compound, space group, system, theory, remark, result
ordered MgTe0.5Se0.5, P3m1, -, r2SCAN+rVV10 and r2SCAN, -, largest shear thickness coupling k2 5.5 %; largest clamped film e31f 0.33 C/m²; largest harvesting figure 1.6 GPa
La3V2N6, I4/mmm, -, r2SCAN, -, electron phonon coupling lambda 0.51; three lowest branches share of lambda 10 %; superconducting temperature 2.2 K; superconducting temperature anisotropic 2.8 K; superconducting temperature by McMillan's formula 2.7 K; superconducting temperature by Allen and Dynes formula 2.7 K
PtGe2, Pnnm, -, r2SCAN, -, highest phonon frequency 253 cm-1; mean phonon frequency 151 cm-1; Debye temperature of the mean phonon frequency 290 K; widest phonon gap 0 cm-1; zero point energy 28.1 meV/atom; isochoric specific heat at 298 K 0.209 J/(g K)
Sn6SiO8, F-43m, electrons, r2SCAN + SOC, -, Seebeck coefficient at 600 K (doping 1e+18 per cm³) -610 μV/K; Seebeck coefficient at 600 K (doping 1e+19 per cm³) -412 μV/K; Seebeck coefficient at 600 K (doping 1e+20 per cm³) -221 μV/K; Seebeck coefficient at 600 K (doping 1e+21 per cm³) -69 μV/K
Rh2MnTe2Se2, C2/m, -, r2SCAN, -, rms displacement along one axis at 0 K (Mn) 0.052 Å; rms displacement along one axis at 0 K (Rh) 0.035 Å; rms displacement along one axis at 0 K (Te) 0.035 Å; rms displacement along one axis at 0 K (Se) 0.041 Å
Co12YB6, R-3m, -, r2SCAN, -, mean linear thermal expansion (1000 K) 11.4 ppm/K; mean linear thermal expansion (1300 K) 11.6 ppm/K
AuLaBaS3, Cmcm, -, r2SCAN+rVV10, -, highest phonon frequency 281 cm-1; highest longitudinal phonon frequency at gamma 280 cm-1
Pt2NiSe6, C2/m, -, r2SCAN + SOC, "The undoped crystal's own electrons and holes change the coefficient by 10 μV/K or more up to 10²⁰ per cm³ at 300 K, up to 10²⁰ at 600 K and up to 10²¹ at 900 K, and the second set's often at heavier doping and lower temperature too. Those values, of which some even have their sign reversed, hang on the overlap, and on giving electrons and holes the same relaxation time. r2SCAN can close a real gap. HSE06 gives these bands a gap of 0.11 eV", undoped Seebeck coefficient with scattering by density of states (300 K) 0 μV/K; undoped Seebeck coefficient with scattering by density of states (600 K) 22 μV/K; undoped Seebeck coefficient with scattering by density of states (900 K) 37 μV/K
gahnite (zinc aluminate), -, -, r2SCAN, -, "rms displacement along one axis (O, 0 K) 4.8 pm; rms displacement along one axis (O, 300 K) 6.1 pm; rms displacement along one axis (Al, 0 K) 4.1 pm; rms displacement along one axis (Al, 300 K) 5.6 pm; rms displacement along one axis (Zn, 0 K) 3.8 pm; rms displacement along one axis (Zn, 300 K) 6.4 pm"
In2Ba3As4, C2/c, -, r2SCAN+rVV10, -, mean phonon frequency (Ba) 78 cm-1; mean phonon frequency (In) 117 cm-1; mean phonon frequency (As) 137 cm-1
MnAsSe4, C2/m, -, r2SCAN+rVV10, -, mean on site force constant (Mn) 177 N/m; mean on site force constant (As) 116 N/m; mean on site force constant (Se) 102 N/m
ordered RuSb0.5As1.5, Pm, -, r2SCAN, -, vibrational free energy (50 K) 36 meV/atom; vibrational free energy (100 K) 34 meV/atom; vibrational free energy (200 K) 19 meV/atom; vibrational free energy (298 K) -6 meV/atom; vibrational free energy (600 K) -126 meV/atom; vibrational free energy (1000 K) -344 meV/atom
AgCe3GeS7, P6_3, temp. 300 K, r2SCAN, -, median free path (heat carriers) 25 nm; median speed (heat carriers) 2.3 km/s; median lifetime (heat carriers) 13 ps
Be3Cd4Si3O12Se, P-43n, -, r2SCAN, -, rms displacement along one axis at 0 K (Cd) 0.040 Å; rms displacement along one axis at 0 K (Be) 0.058 Å; rms displacement along one axis at 0 K (Si) 0.041 Å; rms displacement along one axis at 0 K (O) 0.057 Å; rms displacement along one axis at 0 K (Se) 0.042 Å
Er2O2S, P-3m1, -, r2SCAN, -, mean phonon frequency (Er) 139 cm-1; mean phonon frequency (O) 434 cm-1; mean phonon frequency (S) 251 cm-1
Hg3AsSe4Br, P6_3mc, -, r2SCAN+rVV10, -, highest phonon frequency 275 cm-1; mean phonon frequency 113 cm-1; Debye temperature of the mean phonon frequency 217 K; widest phonon gap 37 cm-1; zero point energy 21.0 meV/atom; isochoric specific heat at 298 K 0.202 J/(g K)